* otherwise clean GaAs(111)A-2×2, reaction Cl* → Cl(g) (desorption of a radical) at a surface Ga atom, an adjacent As free of adsorbates, cell area 1.66 nm²: r²SCAN+rVV10 length of the Ga-Cl bond before it breaks 2.21 Å